DFT results

At the transition-state theory on r2SCAN+rVV10 (no better than guessing on published processes) level, the initial uptake of MoO2Cl2 after the inhibitor (dimethylamino)trimethylsilane (100 Pa; a full layer wherever it stays) on bare Mo(110) vs. a-HfO2 (6.7 OH/nm²) (at 10 Pa precursor) (remark: this method missed its lab check on sticking probabilities; first steps on ideal surfaces, not a film's selectivity; one patch of a glass that a learned potential made; this approach missed its lab check on selectivity; uptake on Mo(110) may be too high) shows a log10 of the ratio of the uptake rate on Mo(110) to that on HfO2 at 250 °C of 2.0.